Calculated properties

formula; space group; theory; remark; result
La2Au4SnBi; P-3m1; r2SCAN meta-GGA; -; "C11 115 GPa; C12 84.2 GPa; C13 61.9 GPa; C33 95.9 GPa; C44 30.5 GPa; C14 -2.3 GPa"
marcasite-type ruthenium dinitride; -; r2SCAN meta-GGA; -; "C44 99.6 GPa; C55 283 GPa; C66 131 GPa"
orthorhombic CeSi5; Immm, orthorhombic; r2SCAN meta-GGA; -; "C11 170 GPa; C12 68.2 GPa; C13 41.7 GPa; C22 213 GPa; C23 44.9 GPa; C33 127 GPa"
monoclinic HfTiN; C2/m, monoclinic; r2SCAN meta-GGA; -; "C44 110 GPa; C55 74.7 GPa; C66 130 GPa; C15 66.2 GPa; C25 -12.8 GPa; C35 -34.3 GPa"
tetragonal LaBi2O4F; P4/mmm, tetragonal; r2SCAN meta-GGA; elastically unstable; "C11 169 GPa; C12 76.5 GPa; C13 37.0 GPa; C33 134 GPa; C44 -61.9 GPa; C66 70.4 GPa"
double perovskite La2MgHfO6; -; r2SCAN meta-GGA; -; "C11 279 GPa; C12 103 GPa; C13 107 GPa; C22 230 GPa; C23 97.9 GPa; C33 239 GPa"
tetragonal CaPt4Au8; I4/mmm, tetragonal; r2SCAN meta-GGA; -; "C11 195 GPa; C12 72.2 GPa; C13 105 GPa; C33 173 GPa; C44 46.2 GPa; C66 9.1 GPa"
monoclinic Y2Co2SnSiC; Cm, monoclinic; r2SCAN meta-GGA; -; "C44 90.1 GPa; C55 54.7 GPa; C66 59.2 GPa; C15 4.2 GPa; C25 9.5 GPa; C35 -13.7 GPa"
tetragonal HfNiAl5; P4/mmm, tetragonal; r2SCAN meta-GGA; -; "C11 238 GPa; C12 40.1 GPa; C13 73.4 GPa; C33 227 GPa; C44 59.5 GPa; C66 74.9 GPa"
RbMnVO4; P63; r2SCAN+U; -; "C11 54.4 GPa; C12 30.2 GPa; C13 22.9 GPa; C33 42.1 GPa; C44 13.2 GPa"
tetragonal HfCuAl2; P4/mmm, tetragonal; r2SCAN meta-GGA; -; "C11 209 GPa; C12 91.7 GPa; C13 75.9 GPa; C33 215 GPa; C44 101 GPa; C66 88.6 GPa"
hexagonal ScMgGa; P63/mmc, hexagonal; r2SCAN meta-GGA; -; "C11 137 GPa; C12 43.8 GPa; C13 38.0 GPa; C33 115 GPa; C44 60.2 GPa"
scheelite-type CaZnF4; -; r2SCAN meta-GGA; -; C16 14.6 GPa
orthorhombic CaFeInO4; Cmcm, orthorhombic; r2SCAN+U; -; "C44 12.0 GPa; C55 17.1 GPa; C66 24.3 GPa"
triclinic Sn2SeS3; P-1, triclinic; r2SCAN+rVV10; -; "C44 44.9 GPa; C55 14.9 GPa; C66 15.9 GPa; C14 -1.8 GPa; C15 -1.7 GPa; C16 1.8 GPa"
tetragonal PdPt2Cu; P4/mmm, tetragonal; r2SCAN meta-GGA; -; "C11 351 GPa; C12 135 GPa; C13 190 GPa; C33 259 GPa; C44 76.3 GPa; C66 28.3 GPa"
monoclinic bismuth diselenide; C2/m, monoclinic; r2SCAN+rVV10; -; "C11 91.1 GPa; C12 33.3 GPa; C13 17.2 GPa; C22 71.9 GPa; C23 12.0 GPa; C33 34.3 GPa"
In4Ga; P-1; r2SCAN meta-GGA; -; "C11 45.0 GPa; C12 40.9 GPa; C13 36.0 GPa; C22 50.7 GPa; C23 37.5 GPa; C33 49.1 GPa"
orthorhombic Ba2BiAlSe5; Cmc21, orthorhombic; r2SCAN+rVV10; -; "C44 15.5 GPa; C55 35.8 GPa; C66 24.7 GPa"
C11H20N2O3; P1; r2SCAN+rVV10; -; "C44 10.3 GPa; C55 5.6 GPa; C66 10.7 GPa; C14 -0.8 GPa; C15 -0.9 GPa; C16 -2.6 GPa"
rhombohedral Ba2Pd6GeB; R-3m, rhombohedral; r2SCAN meta-GGA; -; "C11 125 GPa; C12 76.9 GPa; C13 86.7 GPa; C33 135 GPa; C44 25.3 GPa; C14 -7.7 GPa"
monoclinic ZnSc2F8; C2/m, monoclinic; r2SCAN meta-GGA; -; "C44 27.4 GPa; C55 68.0 GPa; C66 34.0 GPa; C15 -52.6 GPa; C25 16.8 GPa; C35 -10.4 GPa"
triclinic CuMg2(AsO4)2; P-1, triclinic; r2SCAN meta-GGA; -; "C45 -7.7 GPa; C46 9.2 GPa; C56 -2.4 GPa"
cubic PrRh3B; Pm-3m, cubic; r2SCAN meta-GGA; -; "C11 320 GPa; C12 113 GPa; C44 68.9 GPa"